Calculated properties

Zr2CoAs (P21/m) / r²SCAN / net moment: 0.0 μB per atom
Hf3TiC4 (Pm-3m), (100) surface, slab: large / r²SCAN / adsorption energy of CO by r2SCAN: -1.57 eV
Y3InN (Pm-3m), interstitial N / r²SCAN / binding energy of one added N atom: 1.45 eV / volume that one added N atom takes up: 5.7 Å³ / change of the cell's net moment with one N atom added: 0.00 μB
NbIrZn (P-62m) / r²SCAN / net moment: 0.0 μB per atom
NbTe3 (Cmcm) / optB86b-vdW / barrier to sliding: 9.90 meV/Å² / barrier to sliding, at the harder gap if there are two: 9.90 meV/Å²
YPd3Ga2(11-21) (P6/mmm) / r²SCAN / work function: 4.3 eV
Zr2W3Si4 (Pnma) / r²SCAN / net moment: 0.0 μB per atom
CdAlSbTe (Pmn21) / HSE / theoretical band gap: 1.7 eV
α-AgGaO2 (R-3m), carriers: holes / HSE / hole mass in HSE06, in the lightest direction: 0.90 mₑ / hole mass in HSE06, in the heaviest direction: 1.07 mₑ / assured density-of-states mass of the holes in HSE06: 4.00 mₑ / complexity factor of the holes in HSE06: 14.3 / assured complexity factor of the holes in HSE06: 11.6 / least vertical distance from the holes' band to the next, near its edge, in HSE06: 1.08 eV
NaSrHg (I4/mmm) / r2SCAN+rVV10 / volume: 32 Å³ per atom
Ca3GaAs3(102) (Pnma) / r2SCAN+rVV10 / surface energy: 0.8 J/m²
LaBi3Te6 (R3m) / r²SCAN / bulk modulus: 20 GPa